Simulation summary

[r²SCAN] amorphous indium-zinc oxide (1:5 In:Zn), In atom (bonded to 5 O; 3.38 Å from the defect) at an O vacancy with one H 2.7 Å away (charge -1; as H on metal; the missing O was bonded to 4 Zn; the metals nearest to the vacant site are Zn at 1.6 Å, Zn at 1.7 Å, Zn at 1.7 Å, Zn at 2.8 Å and Zn at 3.1 Å) (remark: not checked against measurements; a learned potential made the glass; metals trap two of the electrons, and in HSE06 such forms are almost never as stable as charge +1; without the cell's charged background, about 0.2 eV higher per unit of positive charge; with the core hole its sign may differ): ΔEB(In 1s, initial state) with respect to the pristine-film In average = 0.07 eV, initial-state In 1s core-level shift (CLS) from the same atom's binding energy in the pristine structure = -0.16 eV
[r²SCAN] amorphous InGaZnO_x (In/Ga/Zn molar ratio 2/3/1), In atom (bonded to 6 O; 2.60 Å from the defect) at interstitial H (charge +1; as a hydroxyl; nearest metals In at 2.5 Å, In at 2.6 Å, In at 2.8 Å, In at 2.9 Å and Ga at 3.1 Å) (remark: not checked against measurements; a learned potential made the glass; without the cell's charged background, about 0.2 eV higher per unit of positive charge; with the core hole its sign may differ): ΔEB(In 1s, initial state) with respect to the pristine-film In average = 0.12 eV, initial-state In 1s core-level shift (CLS) from the same atom's binding energy in the pristine structure = 0.32 eV
[r²SCAN] amorphous indium-gallium oxide (1:2 In:Ga), In atom (bonded to 5 O; to 6 O without the defect; 2.40 Å from the defect) at an O vacancy (charge +2; the missing O was bonded to 2 In and 1 Ga; nearest metals Ga at 2.1 Å, In at 2.2 Å, In at 2.4 Å, Ga at 2.9 Å and Ga at 3.4 Å) (remark: not checked against measurements; a learned potential made the glass; without the cell's charged background, about 0.2 eV higher per unit of positive charge; with the core hole its sign may differ): ΔEB(In 1s, initial state) with respect to the pristine-film In average = -0.33 eV, initial-state In 1s core-level shift (CLS) from the same atom's binding energy in the pristine structure = 0.38 eV
[r²SCAN] amorphous indium-zinc oxide (2:1 In:Zn), In atom (bonded to 6 O; 4.00 Å from the defect) at an O vacancy (charge +2; the missing O was bonded to 3 In and 1 Zn; nearest metals Zn at 2.0 Å, In at 2.4 Å, In at 2.5 Å, In at 2.6 Å and In at 3.3 Å) (remark: not checked against measurements; a learned potential made the glass; without the cell's charged background, about 0.2 eV higher per unit of positive charge; with the core hole its sign may differ): ΔEB(In 1s, initial state) with respect to the pristine-film In average = 0.04 eV, initial-state In 1s core-level shift (CLS) from the same atom's binding energy in the pristine structure = 0.19 eV
[r²SCAN] amorphous InGaZnO_x (In/Ga/Zn molar ratio 1/1/4), In atom (with a share of the trapped electrons; neighbours O at 2.18, 2.22, 2.37 and 2.41 Å; nearest metal Zn at 2.70 Å; 1.45 Å from the defect) at an O vacancy with one H 3.0 Å away (charge -1; as H on metal; the missing O was bonded to 1 In and 2 Zn; the metals nearest to the vacant site are In at 1.5 Å, Zn at 1.7 Å, Zn at 2.6 Å, Ga at 3.1 Å and Zn at 3.1 Å) (remark: not checked against measurements; a learned potential made the glass; metals trap two of the electrons, and in HSE06 such forms are almost never as stable as charge +1; without the cell's charged background, about 0.2 eV higher per unit of positive charge; with the core hole its sign may differ): ΔEB(In 1s, initial state) with respect to the pristine-film In average = 0.39 eV, initial-state In 1s core-level shift (CLS) from the same atom's binding energy in the pristine structure = 0.48 eV
[r²SCAN] amorphous indium-gallium oxide (2:1 In:Ga), In atom (bonded to 6 O; 3.64 Å from the defect) at an O vacancy with one H 2.6 Å away (charge -1; as H on metal; the missing O was bonded to 3 In and 1 Ga; the metals nearest to the vacant site are In at 1.7 Å, Ga at 2.2 Å, In at 2.2 Å, Ga at 2.5 Å and Ga at 3.5 Å) (remark: not checked against measurements; a learned potential made the glass; metals trap two of the electrons, and in HSE06 such forms are almost never as stable as charge +1; without the cell's charged background, about 0.2 eV higher per unit of positive charge; with the core hole its sign may differ): ΔEB(In 1s, initial state) with respect to the pristine-film In average = -0.23 eV, initial-state In 1s core-level shift (CLS) from the same atom's binding energy in the pristine structure = 0.14 eV
[r²SCAN] amorphous InGaZnO_x (In/Ga/Zn molar ratio 10/1/1), In atom (bonded to 5 O; 3.65 Å from the defect) at an O vacancy (charge 0; the missing O was bonded to 2 In, 1 Ga and 1 Zn; nearest metals In at 1.4 Å, Ga at 1.7 Å, In at 2.5 Å, Zn at 2.6 Å and In at 3.5 Å) (remark: not checked against measurements; a learned potential made the glass; with the core hole its sign may differ): ΔEB(In 1s, initial state) with respect to the pristine-film In average = 0.48 eV, initial-state In 1s core-level shift (CLS) from the same atom's binding energy in the pristine structure = -0.08 eV
[r²SCAN] a-InGaZnO₄ at a low density of 5.53 g/cm³, In atom (bonded to 5 O and 1 H; to 6 O without the defect; 2.10 Å from the defect) at an O vacancy with one H 2.6 Å away (charge -1; as H on metal; the missing O was bonded to 2 In and 1 Zn; the metals nearest to the vacant site are In at 1.5 Å, In at 1.9 Å, Zn at 3.3 Å, Zn at 3.4 Å and Zn at 3.5 Å) (remark: not checked against measurements; a learned potential made the glass; the structure isn't a minimum in HSE06; metals trap two of the electrons, and in HSE06 such forms are almost never as stable as charge +1; without the cell's charged background, about 0.2 eV higher per unit of positive charge; with the core hole its sign may differ): ΔEB(In 1s, initial state) with respect to the pristine-film In average = 0.01 eV, initial-state In 1s core-level shift (CLS) from the same atom's binding energy in the pristine structure = -0.36 eV
[r²SCAN] amorphous indium-gallium oxide (3:1 In:Ga), In atom (bonded to 6 O; 3.31 Å from the defect) at an O vacancy holding two H (charge +2; as one H on metal and a hydroxyl; the missing O was bonded to 2 In and 2 Ga; nearest metals Ga at 1.8 Å, In at 2.4 Å, Ga at 2.4 Å, In at 2.4 Å and Ga at 3.4 Å) (remark: not checked against measurements; a learned potential made the glass; without the cell's charged background, about 0.2 eV higher per unit of positive charge; with the core hole its sign may differ): ΔEB(In 1s, initial state) with respect to the pristine-film In average = -0.53 eV, initial-state In 1s core-level shift (CLS) from the same atom's binding energy in the pristine structure = 0.06 eV
[r²SCAN] In₂O₃ in the amorphous phase, In atom (bonded to 5 O and 1 H; to 6 O without the defect; 2.04 Å from the defect) at an O vacancy holding two H (charge 0; as two H on metals; the missing O was bonded to 4 In; nearest metals In at 2.1 Å, In at 2.2 Å, In at 2.4 Å, In at 2.9 Å and In at 3.9 Å) (remark: not checked against measurements; a learned potential made the glass; with the core hole its sign may differ): ΔEB(In 1s, initial state) with respect to the pristine-film In average = 0.26 eV, initial-state In 1s core-level shift (CLS) from the same atom's binding energy in the pristine structure = 0.18 eV
[r²SCAN] amorphous InGaZnO_x (In/Ga/Zn molar ratio 5/1/3), In atom (bonded to 6 O; 3.71 Å from the defect) at interstitial H (charge -1; as H on metal; nearest metals Zn at 1.7 Å, In at 1.9 Å, In at 2.7 Å, In at 3.3 Å and Ga at 3.3 Å) (remark: not checked against measurements; a learned potential made the glass; usually not the lowest form at this charge; without the cell's charged background, about 0.2 eV higher per unit of positive charge; with the core hole its sign may differ): ΔEB(In 1s, initial state) with respect to the pristine-film In average = 0.22 eV, initial-state In 1s core-level shift (CLS) from the same atom's binding energy in the pristine structure = -0.23 eV
[r²SCAN] amorphous InGaZnO_x (In/Ga/Zn molar ratio 5/1/6), In atom (bonded to 5 O; to 6 O without the defect; 2.65 Å from the defect) at an O vacancy (charge 0; the missing O was bonded to 1 In, 1 Ga and 2 Zn; nearest metals Ga at 1.4 Å, Zn at 1.6 Å, Zn at 1.7 Å, In at 2.7 Å and Zn at 3.3 Å) (remark: not checked against measurements; a learned potential made the glass; with the core hole its sign may differ): ΔEB(In 1s, initial state) with respect to the pristine-film In average = -0.01 eV, initial-state In 1s core-level shift (CLS) from the same atom's binding energy in the pristine structure = 0.06 eV
[r²SCAN] amorphous In-Ga-Zn oxide (In:Ga:Zn = 2:1:2), In atom (with a share of the trapped electrons; neighbours O at 2.15, 2.18, 2.26, 2.28 and 2.41 Å; nearest metal In at 2.98 Å; 2.29 Å from the defect) at an O vacancy holding one H (charge -1; as H on metal; the missing O was bonded to 3 In and 1 Zn; nearest metals In at 1.8 Å, In at 2.2 Å, Zn at 2.2 Å, In at 2.3 Å and Zn at 3.7 Å) (remark: not checked against measurements; a learned potential made the glass; it may ionize in a larger cell; metals trap two of the electrons, and in HSE06 such forms are almost never as stable as charge +1; without the cell's charged background, about 0.2 eV higher per unit of positive charge; with the core hole its sign may differ): ΔEB(In 1s, initial state) with respect to the pristine-film In average = 0.40 eV, initial-state In 1s core-level shift (CLS) from the same atom's binding energy in the pristine structure = 0.12 eV
[r²SCAN] amorphous InGaZnO_x (In/Ga/Zn molar ratio 4/1/1), In atom (with a share of the trapped electrons; neighbours O at 2.10, 2.16, 2.21 and 2.27 Å; nearest metal Ga at 2.73 Å; 1.8 Å from the defect) at an O vacancy (charge 0; the missing O was bonded to 2 In and 1 Ga; nearest metals Ga at 1.6 Å, In at 1.8 Å, In at 2.5 Å, In at 3.3 Å and In at 3.5 Å) (remark: not checked against measurements; a learned potential made the glass; with the core hole its sign may differ): ΔEB(In 1s, initial state) with respect to the pristine-film In average = 0.31 eV, initial-state In 1s core-level shift (CLS) from the same atom's binding energy in the pristine structure = 0.27 eV
[r²SCAN] amorphous In-Zn oxide (In:Zn = 1:3), In atom (bonded to 5 O; 1.96 Å from the defect) at an O vacancy (charge +2; the missing O was bonded to 3 In and 1 Zn; nearest metals In at 2.0 Å, Zn at 2.3 Å, In at 2.4 Å, In at 2.7 Å and In at 3.5 Å) (remark: not checked against measurements; a learned potential made the glass; includes a lasting rearrangement of the glass; without the cell's charged background, about 0.2 eV higher per unit of positive charge; with the core hole its sign may differ): ΔEB(In 1s, initial state) with respect to the pristine-film In average = 0.38 eV, initial-state In 1s core-level shift (CLS) from the same atom's binding energy in the pristine structure = 0.40 eV
[r²SCAN] amorphous In-Zn oxide (In:Zn = 5:1), In atom (bonded to 6 O; to 5 O without the defect; 3.95 Å from the defect) at an O vacancy with one H 4.1 Å away (charge +1; as H on metal; the missing O was bonded to 4 In; the metals nearest to the vacant site are In at 2.2 Å, In at 2.3 Å, In at 2.5 Å, In at 2.7 Å and Zn at 2.9 Å) (remark: not checked against measurements; a learned potential made the glass; without the cell's charged background, about 0.2 eV higher per unit of positive charge; with the core hole its sign may differ): ΔEB(In 1s, initial state) with respect to the pristine-film In average = 0.15 eV, initial-state In 1s core-level shift (CLS) from the same atom's binding energy in the pristine structure = -0.10 eV
[r²SCAN] amorphous In-Ga-Zn oxide (In:Ga:Zn = 1:4:1), In atom (bonded to 6 O; 3.98 Å from the defect) at an O vacancy holding one H (charge -1; as H on metal; the missing O was bonded to 3 Ga; nearest metals Ga at 1.5 Å, Ga at 2.1 Å, Ga at 2.4 Å, Ga at 3.7 Å and Ga at 3.8 Å) (remark: not checked against measurements; a learned potential made the glass; metals trap two of the electrons, and in HSE06 such forms are almost never as stable as charge +1; without the cell's charged background, about 0.2 eV higher per unit of positive charge; with the core hole its sign may differ): ΔEB(In 1s, initial state) with respect to the pristine-film In average = -0.34 eV, initial-state In 1s core-level shift (CLS) from the same atom's binding energy in the pristine structure = -0.01 eV
[r²SCAN] amorphous In-Ga-Zn oxide (In:Ga:Zn = 2:1:3), In atom (bonded to 6 O; 3.93 Å from the defect) at an O vacancy holding one H (charge +1; as H on metal; the missing O was bonded to 1 Ga and 3 Zn; nearest metals Zn at 1.8 Å, Zn at 2.0 Å, Zn at 2.3 Å, Ga at 2.9 Å and Zn at 3.4 Å) (remark: not checked against measurements; a learned potential made the glass; without the cell's charged background, about 0.2 eV higher per unit of positive charge; with the core hole its sign may differ): ΔEB(In 1s, initial state) with respect to the pristine-film In average = -0.16 eV, initial-state In 1s core-level shift (CLS) from the same atom's binding energy in the pristine structure = 0.09 eV
[r²SCAN] amorphous InGaZnO_x (In/Ga/Zn molar ratio 3/1/1), In atom (bonded to 6 O; 3.45 Å from the defect) at an O vacancy (charge +2; the missing O was bonded to 1 In and 2 Ga; nearest metals Ga at 2.1 Å, Ga at 2.2 Å, In at 2.8 Å, In at 3.4 Å and In at 3.5 Å) (remark: not checked against measurements; a learned potential made the glass; without the cell's charged background, about 0.2 eV higher per unit of positive charge; with the core hole its sign may differ): ΔEB(In 1s, initial state) with respect to the pristine-film In average = -0.21 eV, initial-state In 1s core-level shift (CLS) from the same atom's binding energy in the pristine structure = 0.25 eV
[r²SCAN] amorphous InGaZnO_x (In/Ga/Zn molar ratio 1/2/1), In atom (bonded to 4 O; to 6 O without the defect; 3.22 Å from the defect) at interstitial H (charge -1; as H on metal; nearest metals Zn at 1.6 Å, Ga at 1.8 Å, Ga at 2.6 Å, Ga at 3.2 Å and In at 3.2 Å) (remark: not checked against measurements; a learned potential made the glass; usually not the lowest form at this charge; includes a lasting rearrangement of the glass; without the cell's charged background, about 0.2 eV higher per unit of positive charge; with the core hole its sign may differ): ΔEB(In 1s, initial state) with respect to the pristine-film In average = 0.11 eV, initial-state In 1s core-level shift (CLS) from the same atom's binding energy in the pristine structure = 0.02 eV
[r²SCAN] amorphous indium-gallium oxide (1:1 In:Ga), In atom (bonded to 5 O; to 6 O without the defect; 2.12 Å from the defect) at an O vacancy (charge +2; the missing O was bonded to 4 In; nearest metals In at 2.1 Å, In at 2.2 Å, In at 2.2 Å, In at 2.2 Å and Ga at 3.4 Å) (remark: not checked against measurements; a learned potential made the glass; without the cell's charged background, about 0.2 eV higher per unit of positive charge; with the core hole its sign may differ): ΔEB(In 1s, initial state) with respect to the pristine-film In average = 0.25 eV, initial-state In 1s core-level shift (CLS) from the same atom's binding energy in the pristine structure = 0.23 eV
[r²SCAN] amorphous indium-zinc oxide (1:1 In:Zn), In atom (bonded to 6 O; 3.88 Å from the defect) at an O vacancy with one H 4.1 Å away (charge -1; as H on metal; the missing O was bonded to 2 In and 2 Zn; the metals nearest to the vacant site are Zn at 1.6 Å, In at 1.8 Å, In at 2.5 Å, In at 3.1 Å and Zn at 3.3 Å) (remark: not checked against measurements; a learned potential made the glass; metals trap two of the electrons, and in HSE06 such forms are almost never as stable as charge +1; without the cell's charged background, about 0.2 eV higher per unit of positive charge; with the core hole its sign may differ): ΔEB(In 1s, initial state) with respect to the pristine-film In average = -0.23 eV, initial-state In 1s core-level shift (CLS) from the same atom's binding energy in the pristine structure = 0.05 eV
[r²SCAN] amorphous InGaZnO_x (In/Ga/Zn molar ratio 3/1/2), In atom (bonded to 5 O and 1 H; to 5 O without the defect; 1.91 Å from the defect) at interstitial H (charge -1; as H on metal; nearest metals Zn at 1.7 Å, In at 1.9 Å, In at 2.2 Å, In at 2.8 Å and In at 3.2 Å) (remark: not checked against measurements; a learned potential made the glass; usually not the lowest form at this charge; without the cell's charged background, about 0.2 eV higher per unit of positive charge; with the core hole its sign may differ): ΔEB(In 1s, initial state) with respect to the pristine-film In average = 0.32 eV, initial-state In 1s core-level shift (CLS) from the same atom's binding energy in the pristine structure = 0.00 eV